Cu4S5Sn2 (No. 166) by DFT (r2SCAN) => volume-normalised absorption cross-section of a small spherical particle in water over 400–700 nm 10 μm²/μm³, volume-normalised absorption cross-section of a small spherical particle in water over 700–1350 nm 9.4 μm²/μm³
AlGa2Ir3 (No. 123) by DFT (r2SCAN) => volume-normalised absorption cross-section of a small spherical particle in water over 400–700 nm 14 μm²/μm³, volume-normalised absorption cross-section of a small spherical particle in water over 700–1350 nm 6.1 μm²/μm³
NbPdCu (I4mm) by DFT (r2SCAN) => volume-normalised absorption cross-section of a small spherical particle in water over 400–700 nm 16 μm²/μm³, volume-normalised absorption cross-section of a small spherical particle in water over 700–1350 nm 3.5 μm²/μm³
La2NiGa12 (P4/nbm) by DFT (r2SCAN) => volume-normalised absorption cross-section of a small spherical particle in water over 400–700 nm 9.6 μm²/μm³, volume-normalised absorption cross-section of a small spherical particle in water over 700–1350 nm 3.8 μm²/μm³